rev-vdW-DF2 gives monolayer H-MoTe2 on a polar monolayer of CuBiP2S6 (√3×√3 on 1×1 cells, rotated by 30°, the polar layer strained to fit, the polar layer's dipole towards H-MoTe2, which lies on its side with the Cu) (remark: not checked against measurements) a valence band offset (H-MoTe2's edge minus the polar layer's) of 0.854 eV, a valence band edge of H-MoTe2 relative to the vacuum below the polar layer of -5.440 eV, a conduction band offset (H-MoTe2's edge minus the polar layer's) of -0.024 eV and a conduction band edge of H-MoTe2 relative to the vacuum below the polar layer of -4.290 eV.